Si–H oxidation in Si(SiH$_{3}$)$_{2}$F–H (Si model cluster) by HO$_{2}$⁻(aq) (3 more waters included explicitly, 1 mol dm⁻³ etchant, oxidation proceeds stepwise) was studied in ωB97M-V/SMD//B3LYP-D4 (remark: this method missed its lab check; no saddle was found, so a constrained structure stands in for it), where its ΔG$_{TS1}$ relative to the sum of the isolated reactants (Si–O bond making, T = 25 °C) equals 16.2 kJ/mol.

Within RPBE//rev-vdW-DF2, PF$_{2}$* dissociation to PF* + F* at the (0001) surface of cobalt is found to have a barrier height from the adsorbed reactant to the transition state of 0.88 eV.

Within rev-vdW-DF2, the band of the O-H stretch of OH bonded to Si (the lower in wavenumber of 2 such; one mode per cell) at the reacting site before the step O-SiH2I* + H2O → O-SiH2(OH)* + HI (earlier: SiH2I2 binds at O-H and loses I as HI) on Q³ α-cristobalite SiO$_{2}$(101) surface (4.9 SiOH nm⁻²) (1.6 nm² per periodic cell) (remark: not checked against measurements) is found to have an out-of-plane IR intensity per cell of 150 km/mol.

an interstitial aluminum impurity in amorphous hydrogenated carbon (a-C:H, 36% H) (average of the lowest-energy sites of the cells) was studied in r²SCAN+rVV10 on r²SCAN geometries (remark: not checked against measurements; the glass is a bond-switching model; an electronic state is unsure; charge or spin leaves the guest in some cells), where its trap level E$_{t}$ − E$_{v}$ (+1/0) equals 0.52 eV.

Within PBE0-D3(BJ)//ωB97X-D3(BJ), gaseous GaI (name: gallium monoiodide) (remark: not checked against measurements; the ion may have a lower form) is found to have an adiabatic ionization energy of 9.03 eV.

gaseous Si(iPr)F2 (name: difluoro(isopropyl)silicon) was studied in ωB97X-D3(BJ), where its centre-to-ligand Si–C distance equals 1.881 angstrom, its centre-to-ligand Si–F distance equals 1.606 angstrom, its angle subtended at Si by C and F equals 108 ° and its fluorine–silicon–fluorine angle equals 106 °.

the Σ3 (55-4)/(-1-18)[1-10] asymmetric tilt grain boundary in fcc Cu was studied in RPBE (remark: not checked against measurements), where its ideal work of separation equals 2.00 J/m².

Within r²SCAN+rVV10//rev-vdW-DF2, Mo(C$_{2}$H$_{5}$)F$_{2}$* dissociation to Mo(C$_{2}$H$_{5}$)F* + F* at the (110) surface of molybdenum (remark: this method puts whole depositions too far uphill) is found to have a ΔE$_{rxn}$ (species adsorbed separately) of -0.49 eV.

a (100) slab in vacuum with 6 cation layers cleaved from bulk θ-Al$_{2}$O$_{3}$ (space group C2/m) (Miller indices referred to a 11.8 × 2.9 × 5.6 Å cell, 2×1 surface cell, 1 H$_{2}$O adsorbed per 33 Å² cell on each surface) was studied in r²SCAN+rVV10 (remark: not checked against measurements; sensitive to the arrangement of H; the k-mesh can miss a band edge), where its mean IE of the two faces equals 5.84 eV, its electron affinity referenced to the mean vacuum level of the two surfaces equals 1.17 eV and its theoretical energy band gap (counting any surface states) equals 4.7 eV.

a two-atom system of uncharged As and Ru in free space (lowest electronic state found, head-on collision, vs. center-of-mass energy) was studied in scalar-relativistic LDA (remark: not checked against measurements), where its classical turning point at 1 eV equals 1.657 angstrom, its classical turning point at 3 eV equals 1.609 angstrom, its classical turning point at 10 eV equals 1.495 angstrom, its classical turning point at 30 eV equals 1.327 angstrom, its classical turning point at 100 eV equals 1.096 angstrom and its classical turning point at 300 eV equals 0.863 angstrom.

An O atom (bonded to 2 In and 2 Ga at 1.92 to 2.19 Å) in amorphous 2:1:1 indium-gallium-zinc oxide (no defects, quench #2) was studied in r2SCAN meta-GGA (remark: such values missed their lab check; a learned potential made the glass), where its C_Q(¹⁷O) equals -2.52 MHz and its EFG asymmetry parameter η equals 0.58.

gaseous Ni(O2CH)2 (name: bis(formato)nickel) was studied in PBE0-D3(BJ)//ωB97X-D3(BJ) (remark: not checked against measurements), where its anion VDE equals 2.20 eV.

the aqueous cleavage of the Si-O bond of Si(OH)F2-OSiH3 (a cluster model of SiO2) by water (helped by H2SO4) (3 further explicit waters, etchant at 1 mol/L, its parts already together, associative path) was studied in ωB97M-V/SMD//B3LYP-D4 (remark: this method missed its lab check; the change with temperature is unreliable), where its Gibbs free energy barrier at 80 °C (largest rise from the reactants or any preceding minimum) equals 62.7 kJ/mol, its log10 of the reaction rate per bond in 1/s from the Eyring equation at 80 °C with the preassociated etchant complex at 1 M equals 3.6, its Gibbs free energy barrier at 160 °C (largest rise from the reactants or any preceding minimum) equals 79.3 kJ/mol and its log10 of the reaction rate per bond in 1/s from the Eyring equation at 160 °C with the preassociated etchant complex at 1 M equals 3.4.

a capacitor at V = 0 (film: wurtzite GaN (0001), both electrodes: RuO$_{2}$ (101) with O termination) (8-cation-layer single-domain film, rutile-type RuO$_{2}$ coherently strained to it) was studied in HSE06 band edges on the r²SCAN+rVV10 line-up (remark: this method missed its lab check; the electrode is strained by up to 5.2%; an electrode reconstructed; an interface reacted; in GaN, electron barriers came out too high and hole barriers too low), where its Schottky barrier for electrons Φ$_{Bn}$ (P away from the contact) equals 2.06 eV, its electron Schottky barrier height with polarization pointing toward the interface equals 1.26 eV, its φ$_{Bp}$ at the interface where P points from the electrode into the film equals 1.22 eV and its hole injection barrier at the electrode to which the polarization points equals 2.02 eV.

Within r2SCAN meta-GGA, Co on Ti's site in TiAl3 (I4/mmm) (remark: not checked against measurements) is found to have a solution energy of Co relative to bulk Co and bulk Ti of 1.53 eV.

the electron-induced loss of a singly charged chlorine cation from gas-phase Si$_{3}$Cl$_{8}$ leaving neutral SiCl$_{3}$SiClSiCl$_{3}$ and 2 free electrons (parent molecule: octachlorotrisilane) was studied in r²SCAN-D4//ωB97X-D3(BJ) (remark: not checked against measurements), where its E$_{th}$ (thermochemical, 0 K) equals 17.40 eV.

an orthorhombic (Pca2_1) Hf$_{0.5}$Zr$_{0.5}$O$_{2}$(001) ferroelectric capacitor with Zr-terminated ZrB$_{2}$(0001) electrodes at zero bias (8 cation planes thick, ordered alloy, AlB2-type ZrB2 strained to fit the film, abrupt single-domain model, polarization counted from cubic fluorite, at the interface that the polarization points toward) was studied in r²SCAN+rVV10 (remark: not checked against measurements; the film became distorted at an interface; the film reconstructed here), where its density of atomic contacts across the interface between film-side O and electrode-side Zr equals 22.7 per nm², its shortest O(film)–Zr(electrode) distance equals 2.16 angstrom, its mean interfacial bond length between film O and electrode Zr equals 2.35 angstrom, its density of atomic contacts across the interface between film-side Hf and electrode-side Zr equals 13.9 per nm², its shortest Hf(film)–Zr(electrode) distance equals 3.05 angstrom and its mean interfacial bond length between film Hf and electrode Zr equals 3.50 angstrom.

one additional Al atom in an amorphous SiO$_{2}$ network carrying one OH group per six Si atoms (charge state +1, ground-state site in each structural model, averaged over models) was studied in r2SCAN meta-GGA (remark: the glass is a bond-switching model), where its Bader charge of Al equals 2.54 e and its total magnetic moment equals 0 Bohr magnetons.

Al-N bond breaking by HF(aq) plus H$_{3}$O⁺(aq) in AlN modeled as an Al(OH)$_{2}$(H$_{2}$O)-NHAl(OH)$_{2}$(H$_{2}$O) cluster (pathway with the new ligand coordinating to the metal first, 3 additional explicit waters, preformed etchant complex at 1 mol/L) was studied in ωB97M-V/SMD//B3LYP-D4 (remark: this method missed its lab check; the metal has fewer neighbors than in many solids, so may react far more easily than its film; the metal may hold too few waters; ωB97M-V's barriers on metals are below measured ones; forms with a further bridge, which can be much lower, were left out), where its gas-phase electronic energy term in the Gibbs free energy barrier ΔG‡ at 25 °C equals 94.6 kJ/mol, its continuum solvation contribution to ΔG‡ at 25 °C equals -14.5 kJ/mol, its zero-point energy contribution to the Gibbs free energy of activation at 25 °C equals -3.7 kJ/mol, its thermal enthalpy correction to ΔG‡ (excluding ZPE) at 25 °C equals -1.8 kJ/mol and its entropy correction (-TΔS) to the Gibbs activation energy at 25 °C equals 2.4 kJ/mol.

Al_5/m-HfO$_{2}$($\bar{1}$11) (clean surface) (minimum-energy configuration found, non-reacted with the surface) was studied in r²SCAN+rVV10 (remark: this method missed its lab check), where its energy per metal atom referenced to the bulk phase of the metal equals 0.77 eV, its average binding energy per atom of the supported cluster, free-atom reference (positive = bound) equals 2.96 eV and its fragmentation energy into adsorbed clusters of 3 and 2 atoms equals 1.52 eV.

A vacancy of P in zinc-blende GaP (F-43m) (charge 0, spin 1/2, about Cs symmetry, nucleus: Ga with 3 P at 2.39 to 2.49 Å, 3.59 Å from the atom with the most spin) was studied in HSE06 hybrid DFT (remark: this charge is never the stable one), where its Voronoi atomic spin population ρ equals 0.067 electrons, its PAW-sphere s spin population of the atom equals 0.018 electrons, its p-orbital spin population in the atom's PAW sphere equals 0.023 electrons and its d-projected spin magnetization within the atom's PAW sphere equals 0.009 electrons.

Within DFT (PBEsol), RuAl (ruthenium aluminide) (Pm$\bar{3}$m, #221) (one-dimensional strain normal to (100), laterally clamped) (remark: not checked against measurements; the structure may change to another form before the highest stress; the functionals may not fail in the same way; in r2SCAN an instability sets in before the peak) is found to have an ideal strength with lateral strains fixed at zero (first peak in true stress) of 39.9 GPa and an engineering strain at the peak of the tensile stress–strain curve of 54 %.

Within r²SCAN-D4//PBE0-D3(BJ), the gas-phase reaction Mo(CO)5(py) → Mo(CO)5 + pyridine (py: pyridine) (remark: this method missed its lab check) is found to have a bond dissociation enthalpy at 298 K of 139.0 kJ/mol.

Within DD-PBE0 on HSE06 geometries, a carbon–antimony defect pair (C$_\text{i}$–Sb$_\text{Si}$) in Si (silicon) (charge 0, spin 1/2, about Cs symmetry, nucleus: Si with 1 C at 1.77 Å and 2 Si at 2.29 Å, with the most spin) (remark: the isotropic part lacks core polarization) is found to have a Fermi-contact hyperfine coupling a for silicon-29 of -101 MHz and an axial component b of the ²⁹Si hyperfine tensor (A∥ = a + 2b) of -37.7 MHz.